Task: estimate the r2SCAN+D3(BJ)-ATM result for SnTe₅(100) (P2/m) (21.9 Å film).
Answer: density of states within about 0.2 eV of the Fermi level 0.583 states/eV per atom

Q: What does DFT (r2SCAN) give for a v_Sr× center (next to 6 Cu, 1 Ga and 6 Sr) in Sr₄Cu₃Ga (Pmm2) (32-atom cell)?
A: The mean outward shift of the defect site's first shell of neighbours is -0.034 Å and the largest shift of a host atom is 0.386 Å.

Task: estimate the r2SCAN+D3(BJ) result for the (101̄1) face of geikielite (MgTiO₃) (12.5 Å film).
Answer: ionization potential 6.50 eV

Task: estimate the SevenNet-l3i5 (machine-learned potential) result for the (11-20) surface of SrTiSn3 (P63/mmc) (6.9 Å film).
Answer: surface energy 0.66 J/m²